{"formula": "TaSnS2Se2", "case": "sheet", "xc": "DFT (LDA)", "N(E) within ~0.2 eV of E_F [states/eV per atom]": 0.410}